First-principles data

With HSE06 on r2SCAN geometries, we obtain for an O atom (bonded to 1 Ga and 2 Zn; 3.19 Å from the defect) at an O vacancy holding one H (charge +1; as H on metal; the missing O was bonded to 1 Ga and 2 Zn; nearest metals Zn at 2.1 Å, Ga at 2.2 Å, Zn at 2.5 Å, Zn at 3.3 Å and Ga at 3.8 Å) in InGaZnO₄ (amorphous, low density, 5.53 g/cm³) (remark: such values missed their lab check; a learned potential made the glass; includes a lasting rearrangement of the glass) a ¹⁷O QCC (C_Q) of 5.50 MHz.